Q: What does GW (G₀W₀@PBE) give for monoclinic Pb4SSe2Te (space group C2/m, #12) (uniaxial strain ε = +2% along [010]) (remark: doubtful: the step to a band edge, which was taken from another method's bands, may not hold here)?
A: The calculated electronic band gap is 0.56 eV.

Q: What does GGA-PBEsol give for triclinic NbLi4KO5 (space group P-1, #2) (ε_biax = +3% in the (001) plane, all other strains zero)?
A: The energy difference ΔE with respect to the unstrained lattice is 11.23 meV/atom and the average in-plane stress (tensile positive) is 5.668 GPa.

Q: What does MACE-MPA-0 (machine-learned potential) give for Ba2OsCdC6 (space group Fm-3m)?
A: The heat of formation is 1.60 eV per atom.

Q: What does SCAN give for CuAu-ordered AlGaAs2 (space group P-4m2, #115) (remark: doubtful: it includes the strain energy of another functional's geometry)?
A: The total-energy difference E − E(ordered C222) is -0.078 meV/atom.

Q: What does PET-OMAD-S (machine-learned potential) give for trigonal CaZn2AsBi (space group P3m1, #156)?
A: The elastic tensor component C44 is 7.00 GPa.

Q: What does GGA-PBE give for rhombohedral Zn4HfLa2Ca (space group R-3m, #166)?
A: The N(E) within ~0.2 eV of E_F is 0.969 states/eV per atom.

Task: estimate the r²SCAN result for orthorhombic CsO3Cl (space group Pnma, #62) (remark: doubtful).
Answer: hole effective mass m_h* harmonically averaged over directions 5.681 m₀

Q: What does HSE give for cubic lanthanum aluminium oxide (space group Pm-3m, #221) (uniaxial strain ε = -1.5% along [110])?
A: The calculated electronic band gap is 4.66 eV.
Experimentally, unstrained LaAlO3 (amorphous) has a band gap of 5.6 eV.